* rhombohedral CsGeCl3 (space group R3m), (11-20) surface, 11.6 Å film: HSE06@PBE EA 2.6 eV
* ZrGe2SiO8 (100) (space group Cmmm), 9.3 Å thick: DFT-PBEsol EA 6.0 eV
* thortveitite-type magnesium pyroarsenate (110), 10.2 Å thick: revTPSS EA 3.9 eV
* ordered GeS0.5Se0.5 (space group Pmc2_1), 2D form, 4-layer: rev-vdW-DF2 (remark: doubtful) EA 3.7 eV
* Al2GaInN4 (100) (space group I-4), 4.5 Å thick: DFT (LDA) EA 3.8 eV
* ordered Mg0.5Cd0.5Se (11-20) (space group R3m), 6.4 Å thick: revPBE+D3(BJ) EA 3.6 eV
* ordered SnS1.5Se0.5 (space group Pmn2_1), 2D form, 2-layer: HSE06@PBE (remark: doubtful) EA 5.0 eV
* ordered Mo0.25W0.75Te2, 2D form: DFT (LDA) EA 3.8 eV
* SnPbO2 (space group P2_1/m), 2D form, 1-layer-thick film: rev-vdW-DF2 EA 2.4 eV
* TlAgSe2 (11-20) (space group R3m), 6.5 Å thick: DFT-PBEsol EA 5.1 eV
* PtSiS (001) (space group P2_13), 5.8 Å thick: HSE06@PBE EA 4.6 eV
* ordered Cd0.5Hg0.5Se (110) (space group Pmn2_1), 11.4 Å thick: DFT-PBE EA 4.8 eV
* silver aluminium telluride (AgAlTe2) (space group P3m1), (11-20)-oriented surface, 6.6 Å thick: DFT-PBEsol EA 4.7 eV
* Ga4AlAs5 (space group Imm2), (100) surface, 6.0 Å film: DFT-PBEsol EA 4.9 eV
* rucklidgeite (Bi2PbTe4), 2D form, 2-layer: DFT (LDA) EA 4.7 eV
* ordered Al0.5Ga0.5Cl3, lead-on-gallium substitution in a sheet, sublattice concentration 1/4: DFT-r2SCAN EA 6.6 eV